Computed values

At the r2SCAN shifted to the HSE06 gap level, CaTlNaF₆ (space group P4₂nm, No. 102) shows a n∞ of 1.47, an optical permittivity ε_opt of 2.17, a n at 589 nm of 1.49, a birefringence Δn at long wavelengths of 0.034, a birefringence (λ = 589 nm) of 0.036 and an Abbe number (νd) of 54.

According to r2SCAN meta-GGA, ZnGd₃O (space group Pm-3m, No. 221) has a Gd 5d partial density of states at the Fermi level per eV per Gd atom of 0.67, a Gd 4f partial density of states at the Fermi level per eV per Gd atom of 0.036, a Zn 3d partial density of states at the Fermi level per eV per Zn atom of 0.012 and an O 2p partial density of states at the Fermi level per eV per O atom of 0.029.

At the r2SCAN meta-GGA level, AgSiTeO6 (space group C2/c) shows a C11 of 330 GPa, a C12 of 140 GPa, a C13 of 61.5 GPa, a C22 of 302 GPa, a C23 of 55.0 GPa and a C33 of 140 GPa.

At the r2SCAN meta-GGA level, RhSc₂La (space group Pnma, No. 62) shows a shortest La–Rh distance of 2.67 Å and a shortest Sc–Rh distance of 2.68 Å.

According to r2SCAN meta-GGA, ZrCa₂O₄ (space group Pbam, No. 55) has a b-axis hole mass mh,b of 2.2 m0, a c-axis hole effective mass of 3.2 m0 and a hole effective mass along a of 4.9 m0.

At the r2SCAN meta-GGA level, Ga₂Na₇P₅ (space group P2₁/m, No. 11) shows an electron density-of-states effective mass of 0.98 m0, a CB effective density of states at 300 K of 2.4e+19 cm⁻³, an energy separation between the two lowest conduction bands of 0.04 eV, a hole mass of 1.1 m0, a density of states effective mass of holes of 1.8 m0 and a valence band effective density of states Nv at 300 K of 6.2e+19 cm⁻³.

At the r2SCAN meta-GGA level, chalcopyrite CuTlS₂ (space group I-42d, No. 122) shows a Tl 6s orbital occupancy per atom of 1.3, a thallium 6s band centre (filled states only, Fermi level at zero) of -6.90 eV, a Tl 6p orbital occupancy per atom of 1.4, a Cu 3d orbital occupancy per atom of 9.7, a copper 3d band centre (filled states only, Fermi level at zero) of -2.14 eV and a S 3p orbital occupancy per atom of 4.7.

At the r2SCAN meta-GGA level, CuHf (space group P4/nmm, No. 129) shows a Hf 5d orbital occupancy per atom of 3.2, a hafnium 5d band centre (filled states only, Fermi level at zero) of -1.93 eV, a Cu 3d orbital occupancy per atom of 9.7 and a copper 3d band centre (filled states only, Fermi level at zero) of -3.49 eV.

At the r2SCAN shifted to the HSE06 gap level, Y3Al5S12 (space group Ia-3d) shows a photon energy at which the direct absorption coefficient reaches 10 μm⁻¹ of 4.00 eV, an α at 589 nm (direct transitions only) of 0.00 per μm and a photovoltaic efficiency limit of a 0.5 μm film from direct optical transitions of 1.3 %.

According to r2SCAN+rVV10, Bi₃Mg₃La (space group P6₃/m, No. 176) has an average partial charge on lanthanum by Bader partitioning of 1.55 e, an average partial charge on magnesium by Bader partitioning of 1.52 e and an average partial charge on bismuth by Bader partitioning of -2.04 e.

According to r2SCAN meta-GGA, RhRu₃La₂Ge₄ (space group P-4m2, No. 115) has a La 5d orbital occupancy per atom of 2.0, a lanthanum 5d band centre (filled states only, Fermi level at zero) of -2.75 eV, a La 4f orbital occupancy per atom of 0.2, a lanthanum 4f band centre (filled states only, Fermi level at zero) of -1.93 eV, a Ru 4d orbital occupancy per atom of 7.5 and a ruthenium 4d band centre (filled states only, Fermi level at zero) of -2.31 eV.

According to r2SCAN meta-GGA, Fe15Pd (space group Pm-3m) has an average partial charge on iron by Bader partitioning of 0.06 e and an average partial charge on palladium by Bader partitioning of -0.86 e.

At the r2SCAN meta-GGA level, La3O3(PO4) (space group C2/m) shows an average partial charge on lanthanum by Bader partitioning of 2.17 e, an average partial charge on phosphorus by Bader partitioning of 3.85 e and an average partial charge on oxygen by Bader partitioning of -1.48 e.

At the r2SCAN+rVV10 level, C₅H₅N₉O₆ (space group P-1, No. 2) shows a CBM effective mass of 5.60 m0.

At the r2SCAN meta-GGA level, Ir₄Ni₅ (space group I4/mmm, No. 139) shows a d ln M/d ln V of 3.34 and an inverse volume compressibility of 273 GPa.

At the r2SCAN meta-GGA level, Al₉Cu₂Sr (space group I4₁/amd, No. 141) shows a free-carrier plasma frequency of 4.42 eV, an RMS Fermi velocity of 5.85 ×10⁵ m/s, a resistivity–mean free path product (ρλ) of 16.3 ×10⁻¹⁶ Ω m², a minimum plasma frequency of 3.75 eV, a maximum plasma frequency of 5.53 eV and a resistivity–mean free path product along the best axis of 11.0 ×10⁻¹⁶ Ω m².